At the PBEsol level, aluminum- and vanadium-doped TiO2 anatase (1 Al and 1 V in place of titanium in 16 formula units) (lowest-energy arrangement found, σ = 0, space group Pm, anatase reference axes with a ≤ b, monodomain at 0 K, constant strain) (remark: the same calculation in r2SCAN+rVV10 missed its lab check; the cell is polar, so this may be a frozen ferroelectric's response) shows a lowest principal static permittivity of 30.9, a middle principal static permittivity of 53.2 and a highest principal static permittivity of 68.4.
At the r2SCAN+rVV10 with PBEsol's Born charges and ε∞ level, Na/Nb co-doped CaTiO3 perovskite (2 Na replacing Ca and 2 Nb replacing Ti per 8 f.u.) (single SQS cell clamped at its stress-free shape and volume, P1 space group, pseudocubic setting with a ≤ b ≤ c, one domain, T = 0 K) (remark: this method missed its lab check; the perovskite cell's tilts and polarity may come from its cation order; the cell is polar, so this may be a frozen ferroelectric's response; its force constants are noisier than usual; r2SCAN+rVV10 overestimates undoped CaTiO3's permittivity) shows a lowest principal static permittivity of 69.7, a middle principal static permittivity of 156 and a highest principal static permittivity of 204.
According to PBEsol, perovskite-phase BaTiO3 with 2 sodium substituted for barium and 1 oxygen vacancy for every 8 formula units (most favorable arrangement found, cell and ions relaxed, space group Pm, pseudo-cubic axes with a ≤ b ≤ c, monodomain fixed-strain response at 0 K) (remark: the same calculation in r2SCAN+rVV10 missed its lab check; a very soft mode makes the permittivity uncertain along one axis; the cell is polar, so this may be a frozen ferroelectric's response) has a lowest principal static permittivity of 26.2, a middle principal static permittivity of 59.0 and a highest principal static permittivity of 398.
According to r2SCAN+rVV10 with PBEsol's Born charges and ε∞, (K,Ta)-substituted perovskite BaTiO3 with 4 K_Ba and 4 Ta_Ti in a 8-f.u. cell (one SQS cell, fully relaxed to zero stress, Cc symmetry, pseudocubic axes with a ≤ b ≤ c, single domain at 0 K, constant strain) (remark: this method missed its lab check; the cell is polar, so this may be a frozen ferroelectric's response) has a lowest principal static permittivity of 64.5, a middle principal static permittivity of 70.1 and a highest principal static permittivity of 104.
At the LDA level, perovskite BaTiO3 with 2 In for Ti and 1 O vacancy in 8 formula units (lowest arrangement found, stress-free, space group P1, pseudocubic axes a ≤ b ≤ c, single domain at 0 K and fixed strain) (remark: the same calculation in r2SCAN+rVV10 missed its lab check; the cell is polar, so this may be a frozen ferroelectric's response) shows a lowest principal static permittivity of 32.1, a middle principal static permittivity of 41.0 and a highest principal static permittivity of 41.7.
At the r2SCAN+rVV10 with PBEsol's Born charges and ε∞ level, a Ruddlesden-Popper Sr5Ti4O13 supercell (2 f.u.) containing 2 La on the Sr sublattice and 2 Sc on the Ti sublattice (lowest-energy arrangement found, stress-free relaxation, SG P-1, a ≤ b per the ideal Ruddlesden-Popper cell, single domain at 0 K with strain fixed) (remark: this method missed its lab check) shows a lowest principal static permittivity of 30.5, a middle principal static permittivity of 104 and a highest principal static permittivity of 130.
According to PBEsol, perovskite LaLuO3 ((111) film at -2% biaxial strain, space group P21/c, pseudocubic axes a ≤ b ≤ c, single domain at 0 K and fixed strain) (remark: not checked against measurements) has a lowest principal static permittivity of 25.3, a middle principal static permittivity of 28.3 and a highest principal static permittivity of 33.7.
At the PBEsol level, rutile-structured TiO2 with Ti-site co-substitution of 2 Zn and 4 Sb per 12-f.u. supercell (lowest arrangement found, stress-free, space group Cmmm, the ideal rutile cell's axes a ≤ b, single domain at 0 K and fixed strain) (remark: the same calculation in r2SCAN+rVV10 missed its lab check; undoped rutile TiO2 comes out much too soft) shows a lowest principal static permittivity of 20.9, a middle principal static permittivity of 28.6 and a highest principal static permittivity of 44.0.
According to LDA, Na/Nb co-doped SrTiO3 perovskite (1 Na replacing Sr and 1 Nb replacing Ti per 8 f.u.) (1 SQS, σ = 0, Cm, a_pc ≤ b_pc ≤ c_pc, monodomain, 0 K, clamped lattice) (remark: the same calculation in r2SCAN+rVV10 missed its lab check; a very soft mode makes the permittivity uncertain along one axis; the cell is polar, so this may be a frozen ferroelectric's response; omits the quantum motion that keeps real SrTiO3 non-polar) has a lowest principal static permittivity of 114, a middle principal static permittivity of 170 and a highest principal static permittivity of 253.
At the LDA level, a (101) superlattice of rutile TiO2 and HfO2 (1 and 3 cation planes in turn, stress-free, space group Pc, the ideal rutile cell's axes, single domain at 0 K and fixed strain) (remark: the same calculation in r2SCAN+rVV10 missed its lab check; the cell is polar, so this may be a frozen ferroelectric's response; undoped rutile TiO2 comes out much too soft) shows a lowest principal static permittivity of 31.4, a middle principal static permittivity of 35.5 and a highest principal static permittivity of 39.1.
According to r2SCAN+rVV10 with PBEsol's Born charges and ε∞, perovskite SrZrO3 with 1 Sc for Zr and 1 Nb for Zr in 8 formula units (lowest arrangement found, stress-free, space group P-1, pseudocubic axes a ≤ b ≤ c, single domain at 0 K and fixed strain) (remark: this method missed its lab check) has a lowest principal static permittivity of 36.1, a middle principal static permittivity of 38.7 and a highest principal static permittivity of 45.1.
According to PBEsol, perovskite BaZrO3 with 1 Zn for Zr and 2 La for Ba in 8 formula units (lowest arrangement found, stress-free, space group P1, pseudocubic axes a ≤ b ≤ c, single domain at 0 K and fixed strain) (remark: the same calculation in r2SCAN+rVV10 missed its lab check; the cell is polar, so this may be a frozen ferroelectric's response) has a lowest principal static permittivity of 41.6, a middle principal static permittivity of 42.3 and a highest principal static permittivity of 49.3.
At the PBEsol level, Sc/F co-doped BaTiO3 perovskite (1 Sc replacing Ti and 1 F replacing O per 8 f.u.) (most stable arrangement identified, unstressed, Cm (No. 8), pseudo-cubic frame a ≤ b ≤ c, mechanically clamped monodomain at 0 K) (remark: the same calculation in r2SCAN+rVV10 missed its lab check; the cell is polar, so this may be a frozen ferroelectric's response) shows a lowest principal static permittivity of 28.0, a middle principal static permittivity of 53.7 and a highest principal static permittivity of 65.7.
At the LDA level, rutile-structured TiO2 with Ti-site co-substitution of 2 In and 1 Mo per 16-f.u. supercell (lowest-energy configuration found, relaxed to zero stress, space group P1, ideal rutile axes with a ≤ b, single domain at 0 K and constant strain) (remark: the same calculation in r2SCAN+rVV10 missed its lab check; the rutile cell can't hold a distortion that may lower it; undoped rutile TiO2 comes out much too soft) shows a lowest principal static permittivity of 67.5, a middle principal static permittivity of 110 and a highest principal static permittivity of 196.
At the PBEsol level, perovskite-phase BaTiO3 with 2 erbium substituted for titanium and 1 oxygen vacancy for every 8 formula units (lowest-energy configuration found, zero stress, space group P1, pseudocubic axes a ≤ b ≤ c, single-domain response at 0 K and constant strain) (remark: the same calculation in r2SCAN+rVV10 missed its lab check) shows a lowest principal static permittivity of 24.7, a middle principal static permittivity of 30.1 and a highest principal static permittivity of 31.2.